formula & case & functional & result & experiment \\
\hline
SnPtS$_{4}$ & sheet & WC & calculated VBM–CBM gap 1.31 eV & - \\
face-centered cubic Au & - & PBEsol & density of states within about 0.2 eV of the Fermi energy 0.284 states/eV per atom; avg. Fermi velocity v$_{F}$ 13.38 10⁵ m/s; G$_{VRH}$ 23.67 GPa; modulus of elasticity (Hill average) 67.95 GPa; elastic tensor component C$_{11}$ 192.4 GPa; elastic tensor component C$_{12}$ 166.0 GPa & shear modulus 28.2 GPa (polycrystal), Young's modulus 80 GPa, C11 186 GPa (fcc), C12 157 GPa (single crystal, 298 K, adiabatic) \\